DFT results

[DFT-PBEsol] YSc2InN4 [I-4m2]: second-order elastic constant C13 = 113.9 GPa, second-order elastic constant C33 = 344.1 GPa, second-order elastic constant C44 = 134.9 GPa
[DFT-PBEsol] TiVCN [P4/mmm, no. 123]: second-order elastic constant C13 = 128.5 GPa, second-order elastic constant C33 = 614.3 GPa, second-order elastic constant C44 = 185.9 GPa, VRH Poisson's ratio = 0.217, polycrystalline longitudinal sound velocity = 10.22 km/s, aggregate shear-wave velocity V_S = 6.144 km/s